| compound | space group | theory | remark | ΔE$_{f}$ [eV atom⁻¹] | measured |
|---|---|---|---|---|---|
| tetragonal lanthanum oxychloride | P4/nmm | BEEF-vdW | - | -3.3 | formation enthalpy -1018.8 kJ/mol (tetragonal, 298 K) |
| O$_{21}$Se$_{6}$Sr$_{4}$V$_{2}$ | Fdd2 | optB88-vdW | - | -2.0 | - |
| CdSiP2 | I-42d | PBE+D3 | - | -0.2 | formation enthalpy -108.8 kJ/mol, or -0.2819 eV/atom |
| AsSeI | P21/c | BLYP | it relaxed far from the starting structure | -0.2 | - |